1. Si(100)-(2×1) passivated with one H per dimer atom (two per dimer), etch step (*Si)2(*SiH)Si(OH) + H2O(g) → (*Si)2Si(OH)2 + *SiH2 (H2O breaking the Si-Si dimer bond), lateral cell area of 1.18 nm²: rev-vdW-DF2//r2SCAN+rVV10 (remark: r2SCAN+rVV10 missed its lab check on barriers) activation barrier (from the adsorbed state) 1.29 eV, transition-state energy (relative to the separated reactants) 0.88 eV, reverse barrier 1.88 eV
2. (101)-oriented α-cristobalite SiO2 with 4.9 single surface silanol groups per square nanometer, etch step (*O)3HfF + HF(g) + H2O(g) → (*O)2HfF2···*OH + H2O(g) (HF adding across the Hf-O back bond, with H2O as the proton's relay; Hf in place of the reacting Si atom), periodic slab with a lateral area of 1.63 nm²: r2SCAN+rVV10 (remark: this method missed its lab check on barriers; no saddle was found) activation barrier (from the start of the path) 0.00 eV